We ran optB88-vdW on rev-vdW-DF2 geometries on an ordered monolayer of the amine C6H7N (R-NH2 → RNH2*, R = phenyl) on unfunctionalized TiN(100) (3.2 molecules per nm², 2 per cell) (remark: not checked against measurements; noisy by about 0.05 eV) and found that its work function of the uncoated surface is 3.19 eV.
When an ordered monolayer of the thiol C12H26S (R-SH → RS* + ½ H2, R = dodecyl) on bare Cu(111) (5.21 molecules per nm², 2 per cell) is calculated with BEEF-vdW on rev-vdW-DF2 geometries (remark: not checked against measurements), the work function of the uncoated surface is 4.99 eV.
When an ordered monolayer of the amine C10H6F17N (R-NH2 → RNH2*, R = 1H,1H,2H,2H-perfluorodecyl) on bare Mo(110) (3.58 molecules per nm², 1 per cell) is calculated with optB88-vdW on rev-vdW-DF2 geometries (remark: not checked against measurements; noisy by about 0.05 eV), the work function of the uncoated surface is 4.85 eV.
We ran optB88-vdW on rev-vdW-DF2 geometries on an ordered monolayer of the carboxylic acid C13H10O2 (R-COOH → RCOO* + ½ H2, R = biphenyl-4-yl) on unmodified ruthenium (0001) (3.97 molecules per nm², 2 per cell) (remark: not checked against measurements; noisy by about 0.05 eV) and found that its work function of the uncoated surface is 5.33 eV.
We ran rev-vdW-DF2 on an ordered monolayer of the carboxylic acid C13H26O2 (R-COOH → RCOO* + ½ H2, R = dodecyl) on bare Ta(110) (3.72 molecules per nm², 2 per cell) (remark: not checked against measurements) and found that its work function of the uncoated surface is 5.06 eV.
We ran r²SCAN+rVV10 on rev-vdW-DF2 geometries on an ordered monolayer of the thiol C4H10S (R-SH → RS* + ½ H2, R = butyl) on unmodified silver (111) (5.56 molecules per nm², 2 per cell) (remark: not checked against measurements) and found that its work function of the uncoated surface is 4.53 eV.
When an ordered monolayer of the phosphonic acid C10H6F17O3P (R-PO(OH)2 → RPO3* + H2, R = 1H,1H,2H,2H-perfluorodecyl) on bare W(110) (3.54 molecules per nm², 1 per cell) is calculated with optB88-vdW on rev-vdW-DF2 geometries (remark: not checked against measurements; noisy by about 0.05 eV), the work function of the uncoated surface is 5.06 eV.
When an ordered monolayer of the thiol C4H10S (R-SH → RS* + ½ H2, R = butyl) on unmodified nickel (111) (4.81 molecules per nm², 1 per cell) is calculated with optB88-vdW on rev-vdW-DF2 geometries (remark: not checked against measurements; noisy by about 0.05 eV), the work function of the uncoated surface is 5.38 eV.
We ran rev-vdW-DF2 on an ordered monolayer of the thiol C8H18S (R-SH → RS* + ½ H2, R = octyl) on bare Au(111) (4.58 molecules per nm², 1 per cell) (remark: not checked against measurements; without the herringbone reconstruction) and found that its work function of the uncoated surface is 5.44 eV.